First-principles data

r2SCAN+rVV10 gives the (010) surface of ZrTi2O (space group Cmmm) a surface formation energy of 2.61 J/m^2.

r2SCAN predicts that Tm2TiO5 (space group Cmcm) has a volumetric mass density of 6.93 g/cm³ and an energy relative to the most stable decomposition products of 80 meV/atom.

HSE06 gives LaLu15Zr16O56 (space group C2) a calculated band gap in the presence of spin-orbit coupling of 5.74 eV.

r2SCAN predicts that AcGaO3 (space group Pm-3m) has a volume of 12.3 Å3/atom.

PBEsol gives a (132) slab of SrTi7Ta8C16 (space group P-1) a surface formation energy of 1.43 J/m^2.

HSE06+D3 gives chalcopyrite MgSnAs2 a formation energy from the elements of -0.35 eV per atom.

r2SCAN predicts that ThNi2In (space group Pmma) has an incompressibility of 104 GPa.

r2SCAN gives TiTaN (space group P4/nmm) a net magnetization of 0.00 μ_B/atom.

r2SCAN gives a (10-1) slab of InAsTe3 (space group Cm) a surface formation energy of 0.17 J/m^2.

r2SCAN+U gives Sr4Mg4HgCo3(PO4)8 (space group P1) an incompressibility of 83 GPa.

r2SCANh gives NiGa15Si8Te8 (space group C2) a net magnetization of 0.01 μ_B/atom.

HSE06 gives barite-type barium manganate a calculated minimum direct band gap of 1.93 eV, a volumetric mass density of 4.59 g/cm³ and an energy relative to the most stable decomposition products of 149 meV/atom. Experiment gives it a density of 4.85 g/cm³.

r2SCAN predicts that a (30-31) slab of ReRu3 (space group P63/mmc) has a surface formation energy of 3.32 J/m^2.

r2SCAN predicts that BiNi4O8 (space group R-3m) has a formation energy from the elements of -1.01 eV per atom.

r2SCAN+rVV10 predicts that Zr5W (space group P-6m2) has a volume of 22.1 Å3/atom.

r2SCAN gives ThCu2As2 (space group Pnma) a volume of 18.8 Å3/atom.

r2SCAN gives the (103) surface of BaNi5B2 (space group Immm) (no spin) a work function Φ of 3.08 eV.

r2SCAN gives a (102) slab of PrZnSbO (space group P4/nmm) a surface formation energy of 0.58 J/m^2.

the study of a defect (r2SCAN, against HSE06's band edges, with one trapped carrier's self-interaction removed) predicts that a substitutional N impurity at the S site in olivine Er2ZnS4 has a defect formation energy E_f (most stable site, EF at mid-gap, growth conditions favoring the defect) of 1.00 eV.

r2SCAN predicts that Pm16CrSe7O48 (space group P-1) has a formation energy from the elements of -2.54 eV per atom.

HSE06 predicts that Al31TaO48 (space group R3) has a calculated Eg of 1.91 eV.

r2SCAN+rVV10 gives Zn2SiSe4 (space group I-4) a net magnetization of 0.00 μ_B/atom.

r2SCAN predicts that Fe14AlSi (space group P4/mmm) has a volume of 11.7 Å3/atom.

r2SCAN gives ZnGaAlO4 (space group P4322) a formation energy from the elements of -2.45 eV per atom.

GW (G₀W₀@r2SCAN) gives Cd2SnSiAs4 (space group I-4) (start: r²SCAN) a calculated Eg of 0.90 eV.

r2SCAN+rVV10 gives Cu2SiTe2Se (space group Cmc21) a volume of 23.8 Å3/atom.

r2SCAN predicts that Nb4SiC2 (space group Cmcm) has a volume of 13.6 Å3/atom.

r2SCAN predicts that Y2PdIn (space group Fm-3m) has a volumetric mass density of 6.85 g/cm³, an energy relative to the most stable decomposition products of 106 meV/atom, a cohesive energy (E_coh) of 4.38 eV per atom and a total DOS at the Fermi energy of 0.73 per eV per atom.

r2SCAN predicts that a (100) slab of Ag3Sn2Si3P6 (space group I-43m) (remark: may be polar) has a surface formation energy of 0.94 J/m^2.

r2SCAN predicts that beta-cadmium diphosphide (space group P43212) has an ε∞ (r2SCAN) of 8.86. In the lab, CdP2 (tetragonal) shows an electronic permittivity of 8.1 (single crystal, in the basal plane, 300 K, infrared reflectivity oscillator fit).

HSE06 gives monoclinic barium bismuthate (space group C2/m) a calculated Eg of 0.68 eV.

r2SCAN gives a (001) slab of Gd4Ni3C5 (space group C2/m) a r2SCAN E_ads(H2, molecular) of -0.24 eV.